{"formula": "(001) facet of monoclinic-phase HfO2, fluorinated to 7.6 bridging F per nm²", "case": "surface Hf atom (bonded to 4 O and 2 F, and to F of the adsorbate; 1.1 Å below the adsorbate-free surface's top heavy atom) beside intact adsorbed hexafluoroacetylacetone (enol), at a coverage of 0.95/nm²", "xc": "HSE06 ΔSCF on r²SCAN+rVV10 geometries", "remark": "its lab check passed, but had no case like this; one of several forms of this termination; the surface is metastable, as it has a lower form; its calibration, in a metal, may not carry over; at best metastable, as a reacted form is lower; less sure for a transition metal in a compound", "Hf 4f7/2 binding energy (referenced to the vacuum level of the adsorbate-free surface, calibrated to one measured line) [eV]": 23.42}